1. orthorhombic KTlCu2Br4 in I222: HSE06 compression modulus 10 GPa
2. rhombohedral K6Au2Se3S in R3: PET-OMAD-S (machine-learned potential) compression modulus 19 GPa
3. orthorhombic TiMo2Sn in Ama2: PBEsol compression modulus 198 GPa
4. tetragonal CaMgAu2 in P4/mmm: HISS compression modulus 63 GPa
5. trigonal La3As2Bi in P-3m1: MACE-MPA-0 (machine-learned potential) compression modulus 55 GPa
6. TlAlPAs in R3m: SG4 compression modulus 64 GPa
7. tetragonal TiAu3In2 in P4/mmm: PBEsol compression modulus 113 GPa
8. rhombohedral Rb2AuBr in R3m: PBEsol compression modulus 12 GPa
9. Be8Se7O in P3m1: PBEsol compression modulus 87 GPa
10. tetragonal CdHg2Zn2Te5 in I-4m2: Stillinger-Weber (force field) compression modulus 46 GPa
11. CsNa2Bi in Pmmn: MACE-MPA-0 (machine-learned potential) compression modulus 11 GPa
12. CoZn2 in P-3m1: PET-OMat-S (machine-learned potential) compression modulus 106 GPa
13. tetragonal Zr2AuAg in P4mm: SevenNet-0 (machine-learned potential) compression modulus 110 GPa
14. CaZrBi2 in R-3m: HSE06 compression modulus 53 GPa
15. orthorhombic YPdAl2 in Cmcm: SevenNet-l3i5 (machine-learned potential) compression modulus 96 GPa
16. monoclinic Sr2SnF8 in C2/m: PBEsol compression modulus 57 GPa
17. ZrSiN2O in Cc: r2SCAN compression modulus 131 GPa
18. tetragonal MgTiZn in P4/nmm: HSE06 compression modulus 71 GPa
19. InGa3P3Sb in Pm: BEEF-vdW compression modulus 58 GPa
20. HfTiMoCu in F-43m: PET-OMat-S (machine-learned potential) compression modulus 143 GPa
21. tetragonal Ba3LaC4 in I4/mmm: PBEsol compression modulus 50 GPa
22. orthorhombic Ca2Cu3 in Immm: PET-OMat-S (machine-learned potential) compression modulus 51 GPa
23. Cd4S2SeTe in Cm: r2SCAN compression modulus 51 GPa
24. tetragonal ScNb2Si2 in P4/mbm: PET-MAD-S 1.6 (machine-learned potential) compression modulus 144 GPa
25. rhombohedral CaYB2O6 in R-3: HSE06 compression modulus 99 GPa
26. KYSeS in C2/m: PET-OMat-S (machine-learned potential) compression modulus 38 GPa
27. orthorhombic NbWB in Cmcm: PBEsol compression modulus 297 GPa
28. cubic CsRbHgTe in F-43m: SevenNet-0+D3(BJ) (machine-learned potential) compression modulus 15 GPa
29. hexagonal CaHfCu4Al2 in P-6m2: MACE-MPA-0 (machine-learned potential) compression modulus 75 GPa
30. rhombohedral NbMo4 in R-3m: PBEsol compression modulus 261 GPa
31. TiCuSiP in P4/nmm: PET-OMAD-S (machine-learned potential) compression modulus 138 GPa
32. monoclinic CsRb3AuI2Cl in Pm: SevenNet-l3i5+D3(BJ) (machine-learned potential) compression modulus 13 GPa